crystal; space group; functional; result
tetratitanium heptoxide; P1, triclinic; r2SCAN+U; "single-crystal elastic constant C44 87.7 GPa; single-crystal elastic constant C55 94.7 GPa; single-crystal elastic constant C66 76.6 GPa; single-crystal elastic constant C14 -6.2 GPa; single-crystal elastic constant C15 -15.4 GPa; single-crystal elastic constant C16 -12.0 GPa"
Sr₃Cu₂O₆; I4/mmm, tetragonal; r²SCAN; "single-crystal elastic constant C11 199 GPa; single-crystal elastic constant C12 104 GPa; single-crystal elastic constant C13 63.3 GPa; single-crystal elastic constant C33 201 GPa; single-crystal elastic constant C44 53.3 GPa; single-crystal elastic constant C66 83.4 GPa"
Sr4OCl6; P63mc; r2SCAN+rVV10; "single-crystal elastic constant C11 68.9 GPa; single-crystal elastic constant C12 34.1 GPa; single-crystal elastic constant C13 27.5 GPa; single-crystal elastic constant C33 60.5 GPa; single-crystal elastic constant C44 15.5 GPa"
SrCaSn; Pnma; r²SCAN; "single-crystal elastic constant C44 25.7 GPa; single-crystal elastic constant C55 20.2 GPa; single-crystal elastic constant C66 27.5 GPa"
CaZrSb2; R-3m; r2SCAN+rVV10; "single-crystal elastic constant C11 104 GPa; single-crystal elastic constant C12 31.0 GPa; single-crystal elastic constant C13 46.5 GPa; single-crystal elastic constant C33 92.2 GPa; single-crystal elastic constant C44 50.9 GPa; single-crystal elastic constant C14 21.5 GPa"
ZrTa₂C₃; Immm, orthorhombic; r²SCAN; "single-crystal elastic constant C44 185 GPa; single-crystal elastic constant C55 267 GPa; single-crystal elastic constant C66 189 GPa"
NH₄Ni(HCO₂)Cl₂; C2/c, monoclinic; r2SCAN+U+rVV10; "single-crystal elastic constant C44 10.1 GPa; single-crystal elastic constant C55 12.7 GPa; single-crystal elastic constant C66 12.7 GPa; single-crystal elastic constant C15 -6.0 GPa; single-crystal elastic constant C25 -5.0 GPa; single-crystal elastic constant C35 -17.8 GPa"
K2Mo2O7; P-1; r²SCAN; "single-crystal elastic constant C11 49.1 GPa; single-crystal elastic constant C12 21.3 GPa; single-crystal elastic constant C13 27.3 GPa; single-crystal elastic constant C22 81.7 GPa; single-crystal elastic constant C23 14.2 GPa; single-crystal elastic constant C33 52.2 GPa"